Simulation summary

chlorinated m-HfO₂(1̄11) with 9.2 Cl/nm², ligand transfer Cl* + Hhfac → hfac* + HCl, which hands hfac to a top Hf atom (originally bonded to 4 O and 3 Cl), 1.31 nm² surface cell / r2SCAN+rVV10 (remark: includes the strain of a crowded layer; the saddle may be that of another motion) / Bader charge of the reacting Hf atom at the transition state: 2.69 e / Bader charge of the reacting Cl atom at the transition state: -0.43 e / Bader charge of the reacting H atom at the transition state: 0.40 e
(101)-oriented α-cristobalite SiO₂ with 4.9 single surface silanol groups per square nanometer, etch step (*O)3HfF + HCl(g) → (*O)2HfClF···*OH (HCl adding across the Hf-O back bond; Hf in place of the reacting Si atom), 1.63 nm² surface cell / r2SCAN+rVV10 (remark: charges from the smooth valence density) / Bader charge of the reacting Hf atom at the transition state: 2.64 e / Bader charge of the reacting O atom at the transition state: -1.45 e / Bader charge of the reacting Cl atom at the transition state: -0.47 e / Bader charge of the reacting H atom at the transition state: 0.46 e
clean W(110), reaction Hf(MeCp)2Me(OMe) → Hf(MeCp)2(OMe)* + Me* (Hf(MeCp)2Me(OMe) = methoxo(methyl)bis(methylcyclopentadienyl)hafnium), 1.13 nm² supercell / r2SCAN+rVV10 (remark: crowded by its periodic images; the saddle may be that of another motion) / Bader charge of the reacting Hf atom at the transition state: 1.96 e / Bader charge of the reacting C atom at the transition state: -0.51 e